SOGGA predicts that ordered PbSn3Se3.5S0.5 (Cm) has an electron effective mass m* of 0.20 m_0.

DFT (PBEsol) gives K2Al2SeS3 (P1) an electron effective mass m* of 0.31 m_0.

r2SCAN+rVV10 predicts that Ge4Bi3SbS4Te6 (Cm) (remark: doubtful) has an electron effective mass m* of 0.25 m_0.

DFT (r2SCAN) predicts that ordered Ba0.5Sr0.125Ca0.375Te (R-3m) (remark: doubtful: the result may have an error that comes from the set-up or the analysis) has an electron effective mass m* of 0.39 m_0.

DFT (r2SCAN) predicts that Cd4ZnS4Se (R3m) has an electron effective mass m* of 0.15 m_0.

hybrid DFT (HSE06) gives Fr2Pd3Te4 (Fmmm) an electron effective mass m* of 0.55 m_0.

DFT (PBEsol) gives Mg4HgPbSe4Te2 (Cm) (remark: doubtful) an electron effective mass m* of 0.21 m_0.

DFT (r2SCAN) predicts that ordered Zr0.25Ti0.75NiGe (P-43m) has an electron effective mass m* of 0.88 m_0.

DFT (r2SCAN) gives ordered Rb2K4Sb0.5As0.5Bi (Imm2) an electron effective mass m* of 0.12 m_0.

DFT (PBEsol) gives CuAg2InTiSe4 (P-42m) an electron effective mass m* of 0.65 m_0.

DFT (r2SCAN) gives ordered BaAgCuSe0.5S1.5 (Cm) (remark: doubtful) an electron effective mass m* of 0.51 m_0.

optB88-vdW gives BiSbSTe2 (Cm) an electron effective mass m* of 0.22 m_0.

DFT (PBEsol) predicts that ordered Cd0.5Mg0.125Hg0.125Zn0.25Te (Imm2) has an electron effective mass m* of 0.06 m_0.

DFT (PBEsol) gives Na2CuCaYS4 (P-42m) an electron effective mass m* of 0.47 m_0.

DFT (r2SCAN) gives Ca2WSeO8 (P2/c) an electron effective mass m* of 1.07 m_0.

TASK predicts that molybdenum ditelluride (P-6m2) has an electron effective mass m* of 0.77 m_0.

DFT (r2SCAN) gives a sheet of GeSbTe (Pnna) (2 layers) an electron effective mass m* of 0.51 m_0.

MS1 gives ordered GeS0.375Se0.375Te0.25 (Cm) an electron effective mass m* of 0.25 m_0.

DFT (r2SCAN) predicts that ordered RbKAgAs0.75P0.25 (Cm) has an electron effective mass m* of 0.45 m_0.

DFT (r2SCAN) gives RbKBi2O4 (C2) an electron effective mass m* of 0.71 m_0.

DFT (LDA) gives germanium disulfide (P4_2/nmc) an electron effective mass m* of 0.21 m_0.

r2SCAN+D3(BJ)+SOC gives LiLuSTe (P3m1) an electron effective mass m* of 0.74 m_0.

r2SCAN+rVV10+SOC predicts that TlInTiF6 (Cm) (remark: doubtful) has an electron effective mass m* of 4.78 m_0.

DFT (r2SCAN) predicts that Sr2Mn2SnO8 (C2/m) (remark: doubtful) has an electron effective mass m* of 1.87 m_0.